DFT results

Au2Br3Cl (space group Pm) | HSE06+D3(BJ) | density of states within about 0.2 eV of the Fermi energy 0.559 states/eV per atom
CaY4 (space group I4/m) | rVV10 | density of states within about 0.2 eV of the Fermi energy 1.843 states/eV per atom
CGe2Si (space group P-4m2), pressurized to 12 GPa | TPSS | density of states within about 0.2 eV of the Fermi energy 0.058 states/eV per atom
TiSe (space group P-6m2) | HISS+SOC | density of states within about 0.2 eV of the Fermi energy 0.106 states/eV per atom
GaTi (space group P4/mmm), lattice fixed to that of TiAl | HSE06 hybrid DFT (remark: doubtful) | density of states within about 0.2 eV of the Fermi energy 0.509 states/eV per atom
Al2AsIn2N2P (space group Pmm2), +2% biaxial strain parallel to (100) | r2SCAN+D4 | density of states within about 0.2 eV of the Fermi energy 0.117 states/eV per atom
Ge3Si2Sn5 (space group R3m) | GGA-PBEsol | density of states within about 0.2 eV of the Fermi energy 0.167 states/eV per atom
CaCdGa3 (space group I-4m2) | HSE12 | density of states within about 0.2 eV of the Fermi energy 0.164 states/eV per atom
FeIrNi (space group I4mm) | PBEsol+SOC | density of states within about 0.2 eV of the Fermi energy 1.225 states/eV per atom | maximum local spin moment 2.259 μB | largest magnitude of the atomic orbital moment μL 0.062 μB
CoRuSi3V (space group R3m), pressurized to 12 GPa | HSE06 hybrid DFT | density of states within about 0.2 eV of the Fermi energy 0.377 states/eV per atom
B2V3 (space group P4/mbm) | GGA-PBEsol | density of states within about 0.2 eV of the Fermi energy 0.363 states/eV per atom
N2OV6 (space group P-31m) | r2SCAN meta-GGA | density of states within about 0.2 eV of the Fermi energy 0.720 states/eV per atom
In3Mg2 (space group R-3m) | HSE06 hybrid DFT (remark: doubtful) | density of states within about 0.2 eV of the Fermi energy 0.369 states/eV per atom
CuTiZr4 (space group P4/mmm) | optB88-vdW | density of states within about 0.2 eV of the Fermi energy 1.251 states/eV per atom
CuRh2Ti3 (space group P4/mmm) | HSE06 hybrid DFT | density of states within about 0.2 eV of the Fermi energy 0.554 states/eV per atom
AuCu3Zn4 (space group P4/mmm) | r2SCAN meta-GGA | density of states within about 0.2 eV of the Fermi energy 0.240 states/eV per atom